With PBEsol, we obtain for a neutral interstitial carbon atom in ZrIr2Cu in P4/mmm, tetragonal (32-atom cell, from the pure elements) (remark: doubtful) an E_form of 0.1 eV.
With rSCAN, we obtain for strontium orthosilicate (Sr2SiO4) in I4/mmm, tetragonal (remark: doubtful) a m_h* (harmonic average over directions) of 1.117 m_e.
With HSE06, we obtain for Ag2CdSnS4 in I-42m, tetragonal a calculated width of the largest electronic gap close to E_F of 1.367 eV and a calculated occupied-unoccupied gap of 1.367 eV.
Calculations on In5As2Sb3(010) in Imm2, orthorhombic (11.2 Å film) with PBEsol+D3 (remark: doubtful: it includes the strain energy of another functional's geometry) yield a surface energy γ of 0.6 J/m².